Task: estimate the r2SCAN+rVV10//rev-vdW-DF2 result for *Ti(C2H5)(CH3)Cl2 → *Ti(CH3)Cl2 + *C2H5 on the Al-terminated (110) facet of Al3Ti (remark: the same calculation in rev-vdW-DF2 missed its lab check).
Answer: forward barrier Ea,fwd, referenced to the adsorbed reactant 0.60 eV

Task: estimate the hybrid DFT (HSE06) result for a B–vacancy defect pair (B_Ga–V_Ga) in wurtzite gallium(III) nitride (charge -2, spin 1/2, about C1 symmetry, nucleus: Ga with 4 N at 1.92 to 2.00 Å, 3.26 Å from the atom with the most spin) (remark: the isotropic part lacks core polarization).
Answer: ⁶⁹Ga isotropic hyperfine coupling -5.85 MHz and anisotropic part (A∥ − a_iso)/2 of the ⁶⁹Ga hyperfine interaction 0.56 MHz

Task: estimate the ωB97M-V//ωB97X-D3(BJ) result for fragmentation of a free In(NH3) molecule into NH3⁺ + In⁻ by inelastic electron scattering (remark: not checked against measurements; an atom's spin-orbit lowering may be too small).
Answer: 0 K thermochemical limit for the reaction 10.12 eV

Task: estimate the B3LYP-D4/C-PCM result for the second transition state in the aqueous oxidation of the Ga-As bond of Ga(OH)2(H2O)-AsH2 (a cluster model of GaAs) by HO2⁻ (3 further explicit waters, etchant at 1 mol/L, multistep oxidation; at this point: Ga-O forms).
Answer: d(Ga–As) for the bond to the leaving group 2.545 Å, imag. freq. (abs. value) 84 cm^-1, length of the partially formed Ga-O bond 2.654 Å and angle θ between the incipient bond and the bond to the leaving group (LG) 178 degrees